Computed values

Task: estimate the r²SCAN+rVV10 result for orthorhombic Cl₈OPRe in No. 62.
Answer: E_f -1.06 eV atom⁻¹

Q: What does DFT-r2SCAN give for RbIn2TaCl8 in P2/m?
A: The r²SCAN energy gap without spin-orbit interaction is 1.08 eV.